{"formula": "MnPdNiGa", "sg": "I-4m2", "case": "(100) surface, 3.8 Å film", "xc": "HISS", "theoretical Eg [eV]": 0.00}
{"formula": "Mn11Si5", "sg": "Pm-3m", "case": "neutral Si_Mn defect (next to 3 Mn and 5 Si), 32 atoms/cell", "xc": "AM05", "remark": "doubtful", "density of states within about 0.4 eV of the Fermi energy [states/eV per atom]": 0.858, "spin polarization near the Fermi level [%]": 48.97, "total spin magnetic moment of the cell [μB]": 6.344, "highest spin moment of any atom [μB]": 2.252}
{"formula": "Pu2Ni2Sn", "sg": "P4/mbm", "case": "Co_Ni defect, 25% Co doping", "xc": "TASK", "remark": "not the ground state; doubtful", "density of states within about 0.4 eV of the Fermi energy [states/eV per atom]": 1.803, "spin polarization near the Fermi level [%]": 79.99, "total spin magnetic moment of the cell [μB]": 20.71, "highest spin moment of any atom [μB]": 5.568}
{"formula": "CuAsO2", "case": "neutral V_O defect in a sheet, 32 atoms/cell", "xc": "hybrid DFT (HSE06)", "theoretical largest energy gap near the Fermi level [eV]": 2.939, "theoretical energy gap between occupied and unoccupied states [eV]": 2.939}
{"formula": "ordered GaSe0.5S0.5", "sg": "R3m", "case": "neutral Ga_S defect, supercell size: 28 atoms, reference: pure elements", "xc": "r2SCAN+D3(BJ)", "energy of formation [eV]": 3.63}
{"formula": "CoTi2Si2", "sg": "P4/mbm", "case": "(100) slab, 11.8-Å-thick slab", "xc": "HSEsol", "theoretical Eg [eV]": 0.00}
{"formula": "HfZr3S3Se5", "sg": "Cm", "case": "Bi_Zr defect (next to 2 S and 4 Se), on 1 of 6 sublattice sites", "xc": "rev-vdW-DF2", "theoretical largest energy gap near the Fermi level [eV]": 0.396, "theoretical energy gap between occupied and unoccupied states [eV]": 0.000}
{"formula": "SnCdHg2Se4", "sg": "I-42m", "xc": "DFT (r2SCAN)", "remark": "doubtful: the gap is so narrow that the bands may be inverted", "direction-averaged hole mass mh (harmonic mean) [m_0]": 0.680}
{"formula": "Ga6AlP2As5", "sg": "Cm", "case": "Sb_P defect (next to 1 Al and 3 Ga), on 1 of 6 sublattice sites", "xc": "DFT (PBEsol)", "substitutional energy [eV]": 0.85}
{"formula": "Y6RhZn", "sg": "C2/m", "case": "Ga_Zn defect, on 1 of 4 sublattice sites", "xc": "hybrid DFT (HSE06)", "density of states within about 0.4 eV of the Fermi energy [states/eV per atom]": 0.909}
{"formula": "Cs2MoOBr5", "sg": "I4mm", "case": "(100) slab, 11.2-Å-thick slab", "xc": "hybrid DFT (HSE06)", "mean nearest-neighbour distance [Å]": 2.623, "film thickness (nucleus to nucleus) [Å]": 11.19, "shortest interatomic distance d_min [Å]": 1.653}
{"formula": "molybdenum dioxide (MoO2)", "case": "(110)-oriented film, film thickness ~10 Å", "xc": "DFT (PBEsol)", "a-axis length [Å]": 2.692, "lattice constant b [Å]": 6.936, "mean nearest-neighbour distance [Å]": 1.935, "distance between the outermost atomic planes [Å]": 9.876}
{"formula": "ScInO", "sg": "R-3m", "case": "(10-11) slab, 11.8-Å-thick slab", "xc": "hybrid DFT (HSE06)", "theoretical Eg [eV]": 0.00}
{"formula": "Mn2Ni12InGa", "sg": "I4/mmm", "xc": "DFT (PBEsol)", "magnetic moment per atom [Bohr magnetons per atom]": 0.61}
{"formula": "Cu5Al4", "sg": "I4/mmm", "case": "Ni_Cu defect (next to 4 Al and 8 Cu), on 1 of 15 sublattice sites", "xc": "DFT (r2SCAN)", "a-axis length [Å]": 7.836, "c-axis length [Å]": 3.744, "average distance from the dopant site to its 12 nearest neighbors [Å]": 2.577, "atomic volume change ΔΩ/Ω0 [%]": -0.701}
{"formula": "Sc2InN3", "sg": "Pmmm", "case": "neutral V_N defect (site 1 of 4), supercell size: 24 atoms, reference: pure elements", "xc": "DFT (LDA)", "remark": "doubtful: it includes the strain energy of another functional's geometry", "energy of formation [eV]": 2.95}